Simulation summary

Compound & Case & Functional & Remark & Stable charge across the gap of InP [e] \\
\hline
In dangling bond (backed by two P and one O) with added OH near the interface of HfO2 on In-terminated InP(001) & 1.0 Å into the InP from interface 2, the lower cation-terminated (001) face of InP against HfO2 & HISS & one site in one model; shallow levels aren't counted; a lower structure may be missing; the passivant also bonds to other atoms; its depth differs with its charge & 0.00 \\